DFT results

With r2SCAN+rVV10//rev-vdW-DF2, we obtain for the reaction BF* + H* → HF* + B* on Ir(211) (remark: the same calculation in rev-vdW-DF2 missed its lab check) an activation barrier from the separately adsorbed reactants of 2.10 eV.

Calculations on the surface step HBr* + O* → OH* + Br* over Si-terminated MoSi2(112) (tetragonal phase) with r2SCAN+rVV10//rev-vdW-DF2 (remark: the same calculation in rev-vdW-DF2 missed its lab check; the surface itself rearranges; the top lies below the separated reactants or products) yield an activation barrier from the separately adsorbed reactants of -0.11 eV.

Calculations on the surface step CH3C(CH)C(CH2)CH2* + O* → CH3C(C)C(CH2)CH2* + OH* on the (10-15) face of ruthenium with optB88-vdW//rev-vdW-DF2 (remark: the same calculation in rev-vdW-DF2 missed its lab check) yield an activation barrier from the separately adsorbed reactants of 1.04 eV.

With RPBE//rev-vdW-DF2, we obtain for the Langmuir–Hinshelwood step H2* + F* → HF* + H* on Al/Rh-terminated RhAl(110) an activation barrier from the separately adsorbed reactants of 0.64 eV.

With optB88-vdW//rev-vdW-DF2, we obtain for the reaction NH3* + Br* → NH2* + HBr* on Si-terminated C54-TiSi2(111) (remark: the same calculation in rev-vdW-DF2 missed its lab check) an activation barrier from the separately adsorbed reactants of 1.09 eV.

With RPBE//rev-vdW-DF2, we obtain for the reaction Ni(EtCp)2* + H* → Ni(EtCp)* + EtCpH* on Si-terminated NiSi2(111) (EtCpH: 1-ethylcyclopentadiene) (remark: the path may rise further; only an estimate, as no saddle converged) an activation barrier from the separately adsorbed reactants of 1.11 eV.

Calculations on the surface step CH3C(C)O* + O* → CH2C(C)O* + OH* on the (321) face of molybdenum with RPBE//rev-vdW-DF2 yield an activation barrier from the separately adsorbed reactants of 1.42 eV.

Calculations on the reaction BF* + H* → HF* + B* on Rh(111) with RPBE//rev-vdW-DF2 yield an activation barrier from the separately adsorbed reactants of 2.44 eV.

With optB88-vdW//rev-vdW-DF2, we obtain for the reaction HI* + Cl* → HCl* + I* on Co(0001) (remark: the same calculation in rev-vdW-DF2 missed its lab check) an activation barrier from the separately adsorbed reactants of 0.03 eV.

With optB88-vdW//rev-vdW-DF2, we obtain for the reaction of PtCl* with H* to form Pt* and HCl* on Si-terminated PtSi(011) (cell with b < a < c) (remark: the same calculation in rev-vdW-DF2 missed its lab check; only an estimate, as no saddle converged) an activation barrier from the separately adsorbed reactants of 1.70 eV.

Calculations on the reaction Ta((CH3)3CN)(N(CH3)2)2(NH2)* + H* → Ta((CH3)3CN)(N(CH3)2)(NH2)* + HN(CH3)2* on N-terminated ε-TaN(10-11) with r2SCAN+rVV10//rev-vdW-DF2 (remark: the same calculation in rev-vdW-DF2 missed its lab check; a lower minimum lies just before the saddle) yield an activation barrier from the separately adsorbed reactants of 1.70 eV.

With r2SCAN+rVV10//rev-vdW-DF2, we obtain for the surface step IrCl(CO)3* + AlI2* → Ir(CO)3* + AlClI2* on the Al/Ir-terminated (110) face of IrAl (remark: the same calculation in rev-vdW-DF2 missed its lab check; only an estimate, as no saddle converged; the top lies below the separated reactants or products) an activation barrier from the separately adsorbed reactants of -0.07 eV.

With RPBE//rev-vdW-DF2, we obtain for the reaction IrF* + H* → Ir* + HF* on Si-terminated IrSi(011) (axes b < a < c) (remark: the saddle is only one stage's, and another may be higher; DFT didn't follow the whole path) an activation barrier from the separately adsorbed reactants of 0.78 eV.

Calculations on the reaction AlF* + H* → Al* + HF* on Al-terminated Al3Ti(110) with r2SCAN+rVV10//rev-vdW-DF2 (remark: the same calculation in rev-vdW-DF2 missed its lab check; a lower path, on which other bonds change too, may exist) yield an activation barrier from the separately adsorbed reactants of 2.22 eV.

With optB88-vdW//rev-vdW-DF2, we obtain for the Langmuir–Hinshelwood step Ta(CH3O)* + H* → Ta* + CH3OH* on Al-terminated Al3Ta(110) (remark: the same calculation in rev-vdW-DF2 missed its lab check; only an estimate, as no saddle converged) an activation barrier from the separately adsorbed reactants of 1.87 eV.

With optB88-vdW//rev-vdW-DF2, we obtain for the reaction Ti(NH2)F* + H* → Ti(NH2)* + HF* on N/Ti-terminated TiN(100) (remark: the same calculation in rev-vdW-DF2 missed its lab check; freeing the products takes more than this barrier; a much lower path may exist; a reactant or product has no intact minimum) an activation barrier from the separately adsorbed reactants of 2.68 eV.

Calculations on the surface step CH3CH(CH3)NCH* + O* → CH3CH(CH3)NC* + OH* on the (111) face of nickel with r2SCAN+rVV10//rev-vdW-DF2 (remark: the same calculation in rev-vdW-DF2 missed its lab check) yield an activation barrier from the separately adsorbed reactants of 1.33 eV.

With r2SCAN+rVV10//rev-vdW-DF2, we obtain for MoI2_ads + H_ads → MoI_ads + HI_ads on Mo2N(001) (β phase, Mo/N-terminated) (remark: the same calculation in rev-vdW-DF2 missed its lab check; the program warned about an electronic state; probably too high; only an estimate, as no saddle converged; the top lies below the separated reactants or products) an activation barrier from the separately adsorbed reactants of 2.31 eV.

Calculations on the elementary step Al(CH3)2* + TiCl4* → Al(CH3)2Cl* + TiCl3* on the Al-terminated (110) surface of γ-TiAl with rev-vdW-DF2 (remark: this method missed its lab check; only an estimate, as no saddle converged) yield an activation barrier from the separately adsorbed reactants of 0.39 eV.

With RPBE//rev-vdW-DF2, we obtain for the reaction Ni(tmeda)Cl2* + SiI3* → Ni(tmeda)Cl* + SiClI3* on Ni/Si-terminated NiSi(111) (tmeda: tetramethylethylenediamine) (remark: the path may rise further; only an estimate, as no saddle converged) an activation barrier from the separately adsorbed reactants of 0.77 eV.

Calculations on the reaction Ru(acac)* + H* → Ru* + Hacac* on Ru/Si-terminated CsCl-type RuSi(110) (Hacac: acetylacetone (enol), acac: acetylacetonate) with rev-vdW-DF2 (remark: this method missed its lab check; only an estimate, as no saddle converged) yield an activation barrier from the separately adsorbed reactants of 1.61 eV.

With RPBE//rev-vdW-DF2, we obtain for the reaction NH3* + I* → NH2* + HI* on Si-terminated ZrSi2(021) (axes c < a < b) an activation barrier from the separately adsorbed reactants of 1.51 eV.

Calculations on the surface step WOCl4* + Si* → WOCl3* + SiCl* on the (110) face of tungsten with RPBE//rev-vdW-DF2 (remark: the barrier may be far too high, as the path may not begin at the reactant's lowest pose) yield an activation barrier from the separately adsorbed reactants of 0.67 eV.